Calculated properties

Q: What does DFT-r2SCAN give for SnSiO4 (Pnc2) (remark: doubtful: it includes the strain energy of another functional's geometry)?
A: The energy of mixing from SnO2 and SiO2 in the Pbcn structure is 106.2 meV/atom.